First-principles data

HSE06 run on an O vacancy with added 2 H near the interface of amorphous Al2O3 on β-Ga2O3(-201), 0.7 Å into the amorphous Al2O3 from interface 2 (remark: one site in one model; the passivant doesn't stay bonded at the defect; its depth differs with its charge; this method missed its lab check) finished: E(+4/+2) − EV(β-Ga2O3) = 3.00 eV
TASK run on O vacancy defect near the interface of an amorphous SiO2 film with a β-Ga2O3(-201) substrate, 2-coordinated site (all Si) in amorphous SiO2, 1.3 Å away from interface 2 (remark: one site in one model; a metastable level in HSE06; the same calculation in HSE06 missed its lab check) finished: E(+2/+1) − EV(β-Ga2O3) = 3.05 eV, E(+1/0) − EV(β-Ga2O3) = 1.69 eV